DFT results

[r²SCAN] La3PtSn3 in C2/m, species: O2: energy liberated on incorporation of O2 = 10.57 eV per molecule, relative mass taken up as O2 in the first step = 1.3 %